Computed values

band alignment in G0W0 (on r²SCAN's bands) gives the (01-1) face of AlGa3Sm4Sr4O16 (P1) (remark: about 0.7 eV more on a face of like energy; 4f levels left out) an IP (G0W0) of 7.13 eV, a G0W0 electron affinity of 0.98 eV, a one-shot GW hole barrier ΔEv from CdTe for the most stable surface of 0.84 eV and a limiting energy barrier from CdTe calculated with one-shot GW of 0.84 eV.
r²SCAN+rVV10 gives the (102) face of ordered RhIn0.5Al0.5 (P4/mmm) a surface energy of 1.86 J/m2.
r²SCAN+D4 gives ordered Pa2Se0.5S0.5 (P4/nmm) (remark: the magnetic order is undecided) a magnetic moment per atom of 0.00 μB/atom.
r2SCAN gives SrTeO3 (P2_1/c) a calculated density of 5.09 g/cm^3, an energy above the convex hull of competing phases of -11 meV atom⁻¹ and a cohesive energy of 4.62 eV atom⁻¹. Measurements on SrTeO3 (phase not stated) find a density of 4.82 g/cm³.